Calculated properties

## α-quartz silica, defect pair of a carbon substitutional on oxygen and interstitial potassium (C_O–K_i), M_tot = 0 μ_B at q = +3, M_tot = 1 μ_B at q = +2
DD-r2SCAN results
remark: it has rearranged away from the named sites; the same atoms are lower as another defect; the pair isn't bound at some charges; an unsure charge correction; one vibration describes it poorly; such values missed their lab check
Huang–Rhys factor for lattice relaxation after the charge-state change +2 → +3, evaluated in charge state +3: 110
ħΩ (charge +3, +3/+2 configuration coordinate): 18 meV
Huang–Rhys factor for lattice relaxation after the charge-state change +3 → +2, evaluated in charge state +2: 67
ħΩ (charge +2, +3/+2 configuration coordinate): 33 meV
emission bandwidth at 0 K for electron capture by a center of charge +3: 0.55 eV